Calculated properties

Crystal	Space group	Theory	Result
SrAu₂In	P6₃/mmc	DFT-r2SCAN	absorption cross section per unit volume of a small sphere in water from 400 to 700 nm 31 μm²/μm³; absorption cross section per unit volume of a small sphere in water from 700 to 1350 nm 4.7 μm²/μm³
K₆PtF₁₂	R3̄	DFT-r2SCAN	electronic density of states N(EF) with SO coupling 0.98 per eV per atom; cohesive energy per atom with spin-orbit coupling (SOC) 3.43 eV/atom